| compound | system | method | remark | result |
|---|---|---|---|---|
| Cl/GaAs(110) at a coverage of 1.5 atoms/nm² on the initially bare surface | recoil ejection of Cl from the surface, Cl recoil perpendicular to and away from the surface, outermost site, 1 Cl–Ga surface bond, cell area 1.35 nm², 0 K | r2SCAN molecular dynamics | not checked against measurements | outward kinetic energy left to the Cl once it has escaped (estimated after a recoil of 4.538 eV) 0.12 eV; outward kinetic energy left to the Cl once it has escaped (estimated after a recoil of 6.009 eV) 1.73 eV |
| GaN(0001), with three Cl for every four top Ga atoms | recoil ejection of Cl from the surface, kick along the outward normal to the Cl atom, which has 1 Cl-Ga bond to the surface and is outermost, 1.05 nm² cell at 0 K | r2SCAN molecular dynamics | not checked against measurements | outward kinetic energy left to the Cl once it has escaped (estimated after a recoil of 4.642 eV) 0.21 eV; outward kinetic energy left to the Cl once it has escaped (estimated after a recoil of 6.274 eV) 1.86 eV |
| Si0.5Ge0.5(100)-2×1:H (one per dimer atom) after H→Cl exchange at 4.9 per nm² | recoil ejection of Cl from the surface, Cl recoil perpendicular to and away from the surface, outermost site, 1 Cl–Ge surface bond, cell area 1.22 nm², 0 K | r2SCAN molecular dynamics | not checked against measurements | outward kinetic energy left to the Cl once it has escaped (estimated after a recoil of 3.997 eV) 0.09 eV; outward kinetic energy left to the Cl once it has escaped (estimated after a recoil of 5.309 eV) 1.54 eV |
| initially bare α-Al2O3(0001), then modified (added HCl: 0.7 per nm²) | recoil ejection of Cl from the surface, Cl recoil perpendicular to and away from the surface, outermost site, 1 Cl–Al surface bond, cell area 1.37 nm², 0 K | r2SCAN molecular dynamics | not checked against measurements | outward kinetic energy left to the Cl once it has escaped (estimated after a recoil of 8.101 eV) 1.85 eV |
| (110)-oriented aluminum with 1.1 × 10¹⁴ chlorine atoms/cm² added to its bare surface | recoil ejection of Cl from the surface, Cl recoil perpendicular to and away from the surface, outermost site, 1 Cl–Al surface bond, cell area 0.90 nm², 0 K | r2SCAN molecular dynamics | not checked against measurements | outward kinetic energy left to the Cl once it has escaped (estimated after a recoil of 5.661 eV) 1.15 eV |